First-principles data

RPBE on r2SCAN geometries run on an extra Cu atom in amorphous Ta40W35Si25, relaxed from the largest voids, mean over sites (remark: not checked against measurements; a learned potential made the glass; the glass settled further at some sites) finished: E_sol vs. bulk Cu = 0.49 eV
r2SCAN meta-GGA run on WSi2 (space group I4/mmm), B bound to the Si vacancy, B coordinated by 5 Si and 5 W, vacancy formation energy included, B referenced to α-rhombohedral boron and removed Si to elemental Si (remark: not checked against measurements; vacancy energies converge slowly with the cell's size in this crystal) finished: E_sol (no ZPE) = 1.45 eV
rev-vdW-DF2 on r2SCAN+rVV10 geometries run on hydrogenated amorphous carbon (a-C:H, 36 at.% H, C96H54 cell), one Cl2 molecule, lowest-energy interstitial site of one cell, centre 1.14 Å from the nearest pristine host atom, shortest contact with the host Cl···H 2.44 Å (remark: not checked against measurements; the glass is a bond-switching model; for the intact gas, which may also react with the glass) finished: binding energy of the dissolved species in the host (free gas as zero, negative if bound) = 1.62 eV
r2SCAN meta-GGA run on W (space group Im-3m), interstitial S, most stable site, S next to 6 W, S taken from S2 gas (remark: not checked against measurements) finished: E_sol (no ZPE) = 5.49 eV, heat of solution with zero-point correction = 5.55 eV
r2SCAN+rVV10 run on OSG network (SiCOH) of composition Si27C18O45H54 with 1.5 silicon atoms per CH3 group, one N2 molecule, lowest-energy interstitial site of one cell, centre 2.72 Å from the nearest pristine host atom, shortest contact with the host N···H 2.64 Å (remark: not checked against measurements; the glass is a bond-switching model) finished: binding energy of the dissolved species in the host (free gas as zero, negative if bound) = -0.24 eV, change in zero-point energy on dissolution = 0.03 eV
r2SCAN+rVV10 run on densified form of amorphous SiO2, one HF molecule, lowest-energy interstitial site of one cell, centre 2.58 Å from the nearest pristine host atom, shortest contact with the host H···O 1.66 Å (remark: not checked against measurements; the glass is a bond-switching model) finished: binding energy of the dissolved species in the host (free gas as zero, negative if bound) = -0.53 eV, change in zero-point energy on dissolution = 0.08 eV
PBEsol on rescaled r2SCAN geometries run on TiC (space group Fm-3m), B in an interstitial position, B incorporated from B2H6 with loss of H2, at its preferred site coordinated to 4 C and 4 Ti (remark: not checked against measurements) finished: E_sol (no ZPE) = 1.77 eV, heat of solution with the ZPE correction calculated in r2SCAN = 1.46 eV
PBEsol on rescaled r2SCAN geometries run on TiAl3 (space group I4/mmm), O bound to the Ti vacancy, O adjacent to 3 Al and 1 Ti, including the cost of creating the vacancy, H2O as O source with H2 as by-product, elemental reservoir for the removed Ti (remark: not checked against measurements) finished: E_sol (no ZPE) = 1.99 eV, heat of solution with the ZPE correction calculated in r2SCAN = 1.76 eV